* GeHfSn2Si2N8 (#6): DFT (PBEsol) (remark: doubtful) ΔH_f -0.51 eV/atom
* In2GaP3 (#156), Ge incorporated on the P sublattice (Ge(P)) (next to 4 In), doped with 8.33% germanium: PBEsol+SOC computed ε(lowest unoccupied) − ε(highest occupied) 0.000 eV
* Ga4Se3S (Cm): r2SCAN+D3(BJ) mean nearest-neighbour (NN) distance of selenium for a coordination number of 3 2.447 Å
* Ti2Mo2CN (I-4m2): r2SCAN meta-GGA density of electronic states g(E) within roughly 0.4 eV on either side of the Fermi level 0.670 states/eV per atom
* HfO2 (hafnium dioxide) (#29), neutral O monovacancy (V(O)) (4-fold site), periodic cell with 24 atoms: HSE03 computed maximum bandgap in the neighbourhood of the Fermi energy 2.912 eV, computed ε(lowest unoccupied) − ε(highest occupied) 2.095 eV [measured: undoped HfO2 (phase not stated): band gap 6.0 eV]
* In (indium) (#220), (001) slab, thickness t = 3.9 Å: r2SCAN meta-GGA density of electronic states g(E) within roughly 0.2 eV on either side of the Fermi level 0.934 states/eV per atom
* ordered Si0.5Ge0.5 (#6), neutral Ge monovacancy (V(Ge)) (site 1 of 8), 32-atom host supercell, Si-rich regime: PET-MAD-S 1.6 (machine-learned potential) E_form 3.23 eV
* Sc2AlN3 (#11): r2SCAN+D3(BJ)-ATM computed energy band gap 0.82 eV
* Ti2Pt2SiGe (#115), neutral Pt monovacancy (V(Pt)) (next to 4 Ge and 4 Ti), periodic cell with 24 atoms: DFT-LDA average outward breathing displacement of the defect's nearest neighbours -0.159 Å, max. displacement of host atoms 0.255 Å
* K2TaAsO6 (#225): DFT (PBE) volumetric mass density 6.069 g cm⁻³, average nearest-neighbour interatomic distance 2.068 Å, cell length a 7.779 Å, mean nearest-neighbour (NN) distance of potassium for a coordination number of 3 2.751 Å
* PdNiGeSi (#26), Cu incorporated on the Ni sublattice (Cu(Ni)), sublattice concentration 1/8: r2SCAN meta-GGA (remark: doubtful: it includes the strain energy of another functional's geometry) energy of substitution 1.09 eV
* Sr3As4(010) (#43), thickness t = 13.3 Å: r2SCAN meta-GGA conduction band minimum below the vacuum level 2.61 eV
* Mo2S2SeTe (P3m1): rVV10 cell length a 3.339 Å, unit cell dimension c 26.16 Å
* Zr2RuFeSe2 (#160): PET-OMat-S (machine-learned potential) lowest optical-branch frequency at the BZ center (negative for an imaginary mode) 117.4 cm-1
* PtNiSi(110) (#216), thickness t = 5.8 Å: DFT (PBEsol) workfunction 4.93 eV
* Sn2GeSi11C2 (Cm): optB88-vdW (remark: doubtful: it includes the strain energy of another functional's geometry) mixing enthalpy with respect to Cm Ge3Si11C2 and Cm Sn3Si11C2 35.55 meV/atom
* RhCo2, thin film exposing the (001) face, film thickness ~12 Å, {110}-oriented with respect to the parent cubic axes, Ru in place of the outermost Co: WC density of electronic states g(E) within roughly 0.2 eV on either side of the Fermi level 1.478 states/eV per atom, spin polarisation of the electronic states near the Fermi level -10.50 %, largest local spin magnetic moment μ_spin 1.719 μB
* Ta3V3AsP5 (#8): DFT (PBEsol) volumetric mass density 8.818 g cm⁻³, average nearest-neighbour interatomic distance 2.433 Å, cell length a 11.48 Å, unit-cell parameter b 3.248 Å, unit cell dimension c 9.748 Å, lattice angle β of the conventional cell 106.5 degrees
* alpha-cristobalite gallium orthophosphate(110), thickness t = 9.9 Å: DFT (PBEsol) surface energy γ 0.80 J/m^2
* GeSi2N4 (#122), Al incorporated on the Si sublattice (Al(Si)), sublattice concentration 1/8: DFT (PBEsol) energy of substitution 1.25 eV
* Ta5NbN6 (Pm), neutral N vacancy (site 1 of 6), 24-atom cell: r2SCAN meta-GGA average outward breathing displacement of the defect's nearest neighbours -0.006 Å, max. displacement of host atoms 0.081 Å
* CoWP(001) (#62), thickness t = 13.5 Å: r2SCAN+rVV10 workfunction 4.45 eV
* PtHgIn (P42/mmc): DFT (PBE) (remark: doubtful: it includes the strain energy of another functional's geometry) ΔH_f -0.21 eV/atom
* Ti2InC(11-20) (#194), thickness t = 4.7 Å: DFT (PBE) (remark: doubtful: it includes the strain energy of another functional's geometry) surface energy γ 2.24 J/m^2
* ordered RhGe0.5Si0.5(100) (#31), thickness t = 4.8 Å: DFT (PBE) workfunction 4.76 eV
* Si2CGe (#115): DFT-LDA density of electronic states g(E) within roughly 0.4 eV on either side of the Fermi level 0.171 states/eV per atom
* FeCoB2 (#119): DFT (PBEsol) cell length a 2.909 Å, unit cell dimension c 14.56 Å, volumetric mass density 7.354 g cm⁻³, average nearest-neighbour interatomic distance 1.941 Å, closest atom–atom distance 1.795 Å
* VCoCu (#44): DFT (PBEsol) cell length a 2.542 Å, unit-cell parameter b 3.500 Å, unit cell dimension c 7.580 Å, volumetric mass density 8.539 g cm⁻³, average nearest-neighbour interatomic distance 2.475 Å, closest atom–atom distance 2.470 Å
* NbGe2 (I4/mmm), (001) surface, 12.7 Å film: DFT (PBEsol) density of electronic states g(E) within roughly 0.2 eV on either side of the Fermi level 0.342 states/eV per atom
* Nowotny–Juza lithium zinc arsenide: r2SCAN meta-GGA longitudinal wave speed c_L in a polycrystal 5.104 km/s, speed of sound (shear waves, polycrystal) 3.144 km/s, Debye temperature Θ_D from the average sound velocity 400.5 K
* Zn5S3SeTe(100) (#44), thickness t = 7.9 Å: LAK conduction band minimum below the vacuum level 3.21 eV
* GeSi3O8 (C2), neutral O interstitial, 24-atom cell, from the pure elements: SevenNet-0 (machine-learned potential) E_form 2.01 eV